First-principles data

Calculations on L10 NiPd (P4/mmm) (P4/mmm order with 67% unlike pairs) with MACE-MPA-0 (machine-learned potential) yield an E_rel (reference: P4/mmm ordering, 22% unlike pairs) of 15.68 meV/atom.